| formula | space group | case | theory | remark | isotropic ¹¹⁵In hyperfine coupling a [MHz] | axial ¹¹⁵In hyperfine coupling b (A∥ = a + 2b) [MHz] |
|---|---|---|---|---|---|---|
| cubic In2O3 | - | Hf(In)-V(In) associate, charge -1, spin 1/2, on the In site with 6 O at a mean 2.18 Å and the In site with 6 O at a mean 2.19 Å, about C1 symmetry, nucleus: In with 6 O at 2.14 to 2.20 Å, 4.5 Å from the atom with the most spin | DD-PBE0 on HSE06 geometries | this charge is never the stable one; the isotropic part lacks core polarization | -21.8 | 1.16 |
| zinc-blende InP | - | B(In)-H(i) associate, charge 0, spin 1/2, about C3v symmetry, nucleus: In with 4 P at 2.55 to 2.58 Å, 6.67 Å from the atom with the most spin, mean of 3 alike | hybrid DFT (HSE06) | this charge is never the stable one; the isotropic part lacks core polarization | 64.5 | 3.70 |
| ZnGaInO4 | P2/m, #10 | Os(Ga) center, Ga and Zn ordered in rows, charge 0, spin 3/2, about Cs symmetry, nucleus: In with 6 O at 2.14 to 2.24 Å, 3.63 Å from the atom with the most spin, mean of 2 alike | PBEsol on HSE06 geometries | rough, as it's sensitive to the k-mesh; the isotropic part lacks core polarization | 12.1 | 1.19 |